Calculations on an O atom (bonded to 1 In, 1 Ga and 2 Zn; 3.64 Å from the defect) at interstitial H (charge +1; as a hydroxyl; nearest metals Ga at 2.4 Å, In at 2.6 Å, In at 2.8 Å, Zn at 2.9 Å and Ga at 3.1 Å) in amorphous InGaZnO4 (cooled at 270 K/ps) with LAK on r2SCAN geometries (remark: such values missed their lab check; a learned potential made the glass) yield a C_Q(¹⁷O) of 3.98 MHz.